First-principles data

formula & system & functional & remark & binding energy against the free atom (positive if bound) [eV] \\
\hline
a single Pd adatom on bare C54-TiSi2(001) & including any reaction with the surface & r2SCAN+rVV10 & this method missed its lab check; may include a change of the surface itself; it reacts with the surface, and a lower structure may well be missing; the thin slab distorts; the surface is metastable, as it has a lower form & 5.59 \\
single In adatom on hydroxylated monoclinic HfO2(-111), with 2.3 terminal OH and 2.3 bridging OH per nm² & non-reacted adsorption configuration & PBEsol & the same calculation in r2SCAN+rVV10 missed its lab check & 1.41 \\
one Sb atom adsorbed on F-covered TiN(111) (1 ML F at the positions of the next N plane) & non-reacted adsorption configuration & RPBE & the same calculation in r2SCAN+rVV10 missed its lab check; rests on an intact structure that is metastable against reacting with the surface; an idealized termination & 0.01 \\